Computed values

| Formula | Symmetry | System | Method | Remark | Lowest principal value of the elastic dipole (positive if it expands the crystal) (charge +1, Fermi level at the valence band top) [eV] | Middle principal value of the elastic dipole (positive if it expands the crystal) (charge +1, Fermi level at the valence band top) [eV] | Highest principal value of the elastic dipole (positive if it expands the crystal) (charge +1, Fermi level at the valence band top) [eV] |
|---|---|---|---|---|---|---|---|
| GaInO₄Zn | P2/m | nitrogen–tin complex (N_O–Sn_In), with its cations ordered, in its lowest form at each charge | HSE | the pair may not be bound; the supercell may bias an open shell's anisotropy; not checked against measurements | -2.1 | 0.6 | 7.3 |